Formula & Space group & System & Method & Theoretical band gap [eV] & lab value \\
\hline
Na2H4BO4Cl & P4/nmm & - & GW (G0W0@r2SCAN) & 8.09 & - \\
TaNi4Ga & C2/m & (010) facet, 11.7-Å-thick slab & r2SCAN+rVV10 & 0.00 & - \\
FeCo4Ni7 & P-1 & (001) facet, 18.0-Å-thick slab & HSE03 & 0.00 & - \\
Hf4VGa3 & I4/mcm & (101) surface, 11.6 Å film & HSEsol & 0.00 & - \\
La2InGa & P4/mmm & (110) facet, 5.4-Å-thick slab & HSE06 & 0.00 & - \\
TaCrAlC & P-6m2 & - & HSE06 & 0.00 & - \\
LaSeCl & Pnma & (100) facet, 11.3-Å-thick slab & HISS & 2.41 & - \\
Co2AgCu & R3m & - & vdW-DF-cx & 0.00 & - \\
RhCo3Ni2Al6 & C2/m & (001) facet, 18.3-Å-thick slab & HSE06 & 0.00 & - \\
Ti3Co4Ag & C2/m & - & HSE06 & 0.00 & - \\
Ca2Pd2Bi & C2/c & (100) facet, 14.6-Å-thick slab & r2SCAN+SOC & 0.00 & - \\
Ag6Te2Se6BrCl & R3m & - & TASK & 1.66 & - \\
Li2HgBr4 & I-4 & - & LDA & 2.32 & - \\
Co5Al & P-62m & (10-10) surface, 7.4 Å film & HSE06 & 0.00 & - \\
Cs2NbCl4I2 & I4/mmm & (100) facet, 3.9-Å-thick slab & r2SCAN+SOC & 0.00 & - \\
CaAg2GeS4 & I222 & - & evGW0@r2SCAN & 1.40 & - \\
La9Ga4 & I4/m & (110) facet, 8.6-Å-thick slab & HSE12s & 0.00 & - \\
CsSnSb & P63mc & (11-20) surface, 6.7 Å film & HSE12s & 0.98 & - \\
iridium diphosphide & P21/c & - & HSE06 & 1.27 & optical gap 1.1 eV (298 K) \\
Mn3Ga2Al2 & - & (100) film, about 8 Å thick (on the ordered crystal's own axes), with In for the outermost Al & HISS & 0.00 & - \\
GaSb & - & (100) film, about 14 Å thick, with As for the outermost Sb & vdW-DF-C09 & 0.00 & - \\
molybdenum disilicide & Pnma & - & TASK & 0.00 & - \\
RhPdNiAl & F-43m & - & HSE06 & 0.00 & - \\
pyrite-type CdSe2 & Pa-3 & - & HSE06@PBE & 1.39 & - \\